First-principles data

Crystal, Case, Theory, Remark, Nearest-neighbour distance from Mn [angstrom]
an extra Mn atom in amorphous InGaZnO4, "charge +4, mean over cells' lowest sites", r2SCAN, this method missed its lab check; a learned potential made the glass, 1.80